First-principles data

Compound	System	Theory	Smallest interatomic distance between non-bonded adsorbate H and surface B atoms [Å]
Ta(NtBu)(NEt2)3 adsorbed on a free monolayer of h-BN	coverage 0.74 per nm², intact	r2SCAN+rVV10	2.54